Relaxed structures from a DFT study of these cases:
- the reaction Pd* + N2H4(g) → Pd(N2H4)* at a top Pd atom (originally bonded to 4 Cl) on α-PdCl2(110)
- the reaction Pd(N2H4)* + 2 Cl* → Pd vacancy + PdCl2(N2H4)(g) at a top Pd atom (originally bonded to 4 Cl) on α-PdCl2(110)
- the reaction Pd* + 2 Cl* → Pd vacancy + PdCl2(g) at a top Pd atom (originally bonded to 4 Cl) on α-PdCl2(110)
- the reaction Pd* + 2 Cl* + N2H4(g) → Pd vacancy + PdCl2(N2H4)(g) at a top Pd atom (originally bonded to 4 Cl) on α-PdCl2(110)
- the vacancy left by removing a top Pd atom (originally bonded to 4 Cl) and 2 Cl on α-PdCl2(110)
- the etch reaction PdCl2(s) + N2H4(g) → PdCl2(N2H4)(g) of bulk PdCl2 (Pnnm)
- a top Pd atom (originally bonded to 4 Cl) carrying 1 N2H4 on α-PdCl2(110)

They can include metastable forms and reference structures, such as a clean host or a free molecule. Learned potentials proposed many of the starting structures, and made any amorphous part.

A slab (Cl48H4N2Pd24), relaxed in r2SCAN+rVV10 with the first 20 atoms held:
78
Lattice="13.2985 0 0 6.4494 11.6299 0 0 0 30" pbc="T T F"
Cl 9.604 1.729 6
Cl 7.892 4.637 6
Cl 6.179 7.544 6
Cl 17.766 10.452 6
Cl 6.134 1.641 6.928
Cl 4.422 4.548 6.93
Cl 16.008 7.456 6.928
Cl 14.296 10.364 6.93
Pd 11.44 0.853 7.105
Pd 3.921 2.296 7.088
Pd 9.727 3.76 7.105
Pd 15.507 5.203 7.088
Pd 8.015 6.668 7.105
Pd 13.795 8.111 7.088
Pd 6.303 9.575 7.104
Pd 12.083 11.018 7.088
Cl 3.413 0.039 7.16
Cl 1.701 2.946 7.162
Cl 13.287 5.854 7.16
Cl 11.575 8.761 7.162
Cl 9.898 5.817 8.144
Cl 11.589 2.901 8.168
Cl 8.157 8.709 8.181
Cl 6.456 11.62 8.164
Cl 8.54 1.101 9.546
Cl 6.891 4.051 9.467
Cl 16.718 9.837 9.526
Cl 5.088 6.911 9.585
Cl 3.401 3.938 10.29
Cl 5.112 1.04 10.449
Cl 13.272 9.759 10.434
Pd 2.891 1.689 10.524
Cl 14.994 6.854 10.534
Pd 10.402 0.243 10.62
Cl 13.966 2.341 10.604
Pd 8.716 3.163 10.584
Pd 14.493 4.594 10.557
Pd 6.988 6.068 10.605
Pd 12.777 7.505 10.613
Pd 5.248 8.962 10.643
Pd 11.057 10.415 10.582
Cl 10.557 8.16 10.706
Cl 12.294 5.255 10.811
Cl 8.84 11.066 10.755
Cl 8.895 5.227 11.612
Cl 10.54 2.277 11.713
Cl 18.711 11.018 11.708
Cl 7.07 8.079 11.758
Cl 5.901 3.423 12.864
Cl 7.459 0.44 13.025
Cl 15.636 9.166 12.996
Cl 3.957 6.191 13.109
Cl 2.518 3.142 13.536
Cl 4.011 0.379 13.951
Pd 7.663 2.508 14.035
Cl 12.144 9.167 14.039
Pd 5.904 5.387 14.074
Cl 9.418 7.52 14.145
Pd 17.434 8.26 14.13
Pd 9.918 9.784 14.143
Pd 15.76 11.197 14.094
Pd 1.824 1.089 14.199
Cl 11.258 4.647 14.188
Pd 11.65 6.922 14.243
Cl 7.739 10.463 14.558
Cl 13.839 6.414 14.787
Cl 13.048 1.847 14.939
Pd 13.336 4.149 15.146
Cl 7.803 4.559 15.101
Cl 17.577 10.3 15.213
Cl 9.392 1.568 15.257
Cl 5.872 7.326 15.345
H 3.179 4.709 15.412
H 2.049 2.92 16.042
N 14.976 3.83 16.327
N 2.785 4.729 16.353
H 15.718 5.665 16.504
H 14.636 3.737 17.282

A slab (Cl48H4N2Pd24), relaxed in r2SCAN+rVV10 with the first 20 atoms held:
78
Lattice="13.2985 0 0 6.4494 11.6299 0 0 0 30" pbc="T T F"
Cl 9.604 1.729 6
Cl 7.892 4.637 6
Cl 6.179 7.544 6
Cl 17.766 10.452 6
Cl 6.134 1.641 6.928
Cl 4.422 4.548 6.93
Cl 16.008 7.456 6.928
Cl 14.296 10.364 6.93
Pd 11.44 0.853 7.105
Pd 3.921 2.296 7.088
Pd 9.727 3.76 7.105
Pd 15.507 5.203 7.088
Pd 8.015 6.668 7.105
Pd 13.795 8.111 7.088
Pd 6.303 9.575 7.104
Pd 12.083 11.018 7.088
Cl 3.413 0.039 7.16
Cl 1.701 2.946 7.162
Cl 13.287 5.854 7.16
Cl 11.575 8.761 7.162
Cl 11.601 2.905 8.153
Cl 9.886 5.811 8.157
Cl 8.174 8.719 8.157
Cl 6.462 11.626 8.157
Cl 8.546 1.104 9.504
Cl 6.826 4.009 9.513
Cl 5.117 6.916 9.508
Cl 16.702 9.822 9.51
Cl 3.413 3.956 10.44
Cl 15 6.862 10.44
Cl 5.127 1.046 10.46
Cl 13.287 9.772 10.462
Pd 10.413 0.244 10.57
Pd 2.909 1.7 10.573
Pd 8.699 3.153 10.571
Pd 14.495 4.608 10.573
Pd 6.983 6.059 10.575
Pd 12.783 7.515 10.573
Pd 5.272 8.965 10.574
Pd 11.07 10.423 10.585
Cl 13.992 2.353 10.694
Cl 12.279 5.261 10.693
Cl 10.566 8.168 10.715
Cl 8.854 11.074 10.712
Cl 10.573 2.297 11.629
Cl 8.848 5.2 11.644
Cl 7.139 8.107 11.644
Cl 18.725 11.013 11.643
Cl 7.524 0.501 12.988
Cl 5.795 3.396 13.001
Cl 4.085 6.308 12.995
Cl 15.668 9.216 12.997
Cl 4.126 0.453 14.031
Pd 7.67 2.549 14.049
Cl 2.416 3.356 13.972
Cl 13.989 6.276 13.97
Pd 11.771 6.925 14.049
Cl 12.283 9.183 14.035
Pd 15.836 11.266 14.047
Pd 1.904 1.104 14.051
Pd 13.487 4.013 14.091
Cl 11.251 4.67 14.146
Pd 5.952 5.447 14.053
Pd 17.537 8.359 14.051
Pd 10.063 9.828 14.088
Cl 12.977 1.742 14.152
Cl 9.556 7.577 14.236
Cl 7.849 10.48 14.234
Cl 9.512 1.67 15.157
Cl 7.778 4.571 15.177
Cl 6.067 7.475 15.165
Cl 17.657 10.382 15.174
H 12.237 2.337 16.842
H 11.418 3.716 16.844
N 13.384 3.951 16.774
H 14.188 3.489 17.189
H 13.365 4.876 17.194
N 12.213 3.254 17.283

A slab (Cl48H4N2Pd24), relaxed in r2SCAN+rVV10 with the first 20 atoms held:
78
Lattice="13.2985 0 0 6.4494 11.6299 0 0 0 30" pbc="T T F"
Cl 9.604 1.729 6
Cl 7.892 4.637 6
Cl 6.179 7.544 6
Cl 17.766 10.452 6
Cl 6.134 1.641 6.928
Cl 4.422 4.548 6.93
Cl 16.008 7.456 6.928
Cl 14.296 10.364 6.93
Pd 11.44 0.853 7.105
Pd 3.921 2.296 7.088
Pd 9.727 3.76 7.105
Pd 15.507 5.203 7.088
Pd 8.015 6.668 7.105
Pd 13.795 8.111 7.088
Pd 6.303 9.575 7.104
Pd 12.083 11.018 7.088
Cl 3.413 0.039 7.16
Cl 1.701 2.946 7.162
Cl 13.287 5.854 7.16
Cl 11.575 8.761 7.162
Cl 11.603 2.905 8.151
Cl 9.877 5.808 8.167
Cl 8.177 8.721 8.154
Cl 6.46 11.627 8.159
Cl 8.558 1.112 9.483
Cl 6.815 3.984 9.535
Cl 5.135 6.881 9.467
Cl 16.683 9.81 9.496
Cl 14.984 6.885 10.366
Cl 5.118 1.058 10.479
Cl 3.406 3.978 10.522
Pd 5.26 8.935 10.539
Cl 13.272 9.787 10.477
Pd 10.407 0.229 10.561
Pd 2.904 1.722 10.611
Pd 8.698 3.142 10.583
Pd 14.485 4.631 10.553
Cl 12.261 5.271 10.642
Pd 6.978 6.038 10.581
Pd 12.767 7.529 10.556
Pd 11.056 10.437 10.61
Cl 13.995 2.383 10.741
Cl 8.843 11.097 10.714
Cl 10.555 8.179 10.762
Cl 10.574 2.288 11.627
Cl 7.134 8.097 11.622
Cl 18.692 10.95 11.633
Cl 8.823 5.176 11.698
Cl 7.542 0.598 12.958
Cl 4.078 6.381 12.955
Cl 15.615 9.276 13.033
Cl 5.734 3.436 13.059
Cl 13.884 6.305 13.683
Cl 12.863 1.478 13.92
Cl 12.297 9.34 14.034
Pd 7.62 2.604 14.097
Pd 5.886 5.496 14.089
Pd 11.746 7.09 14.121
Pd 17.468 8.393 14.09
Pd 10.069 9.996 14.141
Cl 7.845 10.56 14.119
Pd 15.786 11.318 14.093
Cl 4.076 0.641 14.197
Pd 1.796 1.203 14.194
Cl 9.556 7.757 14.393
Cl 11.132 4.906 14.555
Cl 2.215 3.44 14.726
Pd 13.392 4.392 14.927
Cl 9.473 1.729 15.204
Cl 6.017 7.53 15.182
Cl 7.645 4.588 15.291
Cl 17.502 10.356 15.313
H 12.149 2.438 15.964
N 12.857 3.062 16.359
H 13.657 2.467 16.576
H 11.537 4.167 17.323
N 12.365 3.632 17.572
H 13.06 4.296 17.899

A slab (Cl48H4N2Pd24), relaxed in r2SCAN+rVV10 with the first 20 atoms held:
78
Lattice="13.2985 0 0 6.4494 11.6299 0 0 0 30" pbc="T T F"
Cl 9.604 1.729 6
Cl 7.892 4.637 6
Cl 6.179 7.544 6
Cl 17.766 10.452 6
Cl 6.134 1.641 6.928
Cl 4.422 4.548 6.93
Cl 16.008 7.456 6.928
Cl 14.296 10.364 6.93
Pd 11.44 0.853 7.105
Pd 3.921 2.296 7.088
Pd 9.727 3.76 7.105
Pd 15.507 5.203 7.088
Pd 8.015 6.668 7.105
Pd 13.795 8.111 7.088
Pd 6.303 9.575 7.104
Pd 12.083 11.018 7.088
Cl 3.413 0.039 7.16
Cl 1.701 2.946 7.162
Cl 13.287 5.854 7.16
Cl 11.575 8.761 7.162
Cl 11.6 2.906 8.154
Cl 9.887 5.812 8.157
Cl 8.173 8.719 8.159
Cl 6.463 11.626 8.157
Cl 8.545 1.104 9.504
Cl 6.828 4.013 9.507
Cl 5.114 6.914 9.511
Cl 16.701 9.824 9.509
Cl 3.407 3.955 10.406
Cl 13.281 9.771 10.437
Cl 5.124 1.047 10.483
Cl 14.996 6.862 10.467
Pd 10.41 0.245 10.572
Pd 2.905 1.699 10.569
Pd 8.697 3.154 10.57
Pd 14.491 4.607 10.574
Pd 6.983 6.059 10.577
Pd 12.778 7.515 10.58
Pd 5.268 8.963 10.575
Pd 11.066 10.422 10.588
Cl 13.986 2.351 10.66
Cl 12.277 5.262 10.732
Cl 10.559 8.168 10.695
Cl 8.851 11.075 10.745
Cl 10.567 2.298 11.633
Cl 8.851 5.201 11.643
Cl 18.723 11.01 11.643
Cl 7.132 8.107 11.651
Cl 7.517 0.501 12.986
Cl 5.798 3.402 12.988
Cl 4.078 6.307 12.994
Cl 15.665 9.218 12.994
Cl 2.406 3.348 13.879
Pd 1.894 1.1 14.045
Pd 7.668 2.55 14.042
Pd 5.948 5.449 14.048
Cl 13.987 6.275 14.032
Cl 12.272 9.178 13.982
Pd 15.83 11.268 14.046
Cl 4.119 0.458 14.093
Cl 12.968 1.736 14.083
Pd 13.48 4.008 14.095
Pd 11.766 6.92 14.069
Pd 17.529 8.356 14.052
Pd 10.056 9.83 14.101
Cl 11.254 4.671 14.24
Cl 9.55 7.576 14.201
Cl 7.845 10.484 14.307
Cl 9.5 1.669 15.157
Cl 7.778 4.573 15.164
Cl 6.053 7.471 15.173
Cl 17.649 10.38 15.172
H 2.082 2.675 16.758
N 13.711 3.747 16.773
H 14.052 1.795 16.916
H 12.775 3.61 17.144
N 14.506 2.631 17.279
H 14.062 4.57 17.256
